DFT results

Crystal & Theory & Rms displacement along one axis at 0 K (Dy) [Å] & Rms displacement along one axis at 0 K (Pd) [Å] & Rms displacement along one axis at 0 K (Bi) [Å] \\
\hline
half-Heusler BiDyPd & r2SCAN meta-GGA & 0.033 & 0.039 & 0.031 \\